Calculated properties

When the (110) Zr₂CrZn surface (space group P4/mmm) (4.6 Å slab) is calculated with PET-OMat-S (machine-learned potential), the γ_surf is 1.50 J m⁻².
When the (110) Ta₃Mn surface (space group P4/mmm) (4.4 Å slab) is calculated with PBEsol, the γ_surf is 2.80 J m⁻².
When the (110) Ti₃Te₄ surface (space group C2/m) (3.6 Å slab) is calculated with r²SCAN, the γ_surf is 0.63 J m⁻².
We ran PBEsol on the (001) Mg₂YPd surface (space group Cmcm) (8.2 Å slab) and found that its γ_surf is 1.04 J m⁻².
When the (0001) RhZn₂Ga surface (space group P6₃/mmc) (11.9 Å slab) is calculated with LDA (remark: doubtful: it includes the strain energy of another functional's geometry), the γ_surf is 1.66 J m⁻².
When the (110) surface of RbK2P (space group Fm-3m) (14.0 Å film) is calculated with HSE06, the γ_surf is 0.29 J m⁻².
We ran r²SCAN on the (101) Sc₅Ag₄Zn surface (space group P4/mmm) (9.9 Å slab) and found that its γ_surf is 1.52 J m⁻².
When the (110) surface of BaMg3 (space group Fm-3m) (22.0 Å film) is calculated with N12-SX (remark: doubtful: it includes the strain energy of another functional's geometry), the γ_surf is 0.63 J m⁻².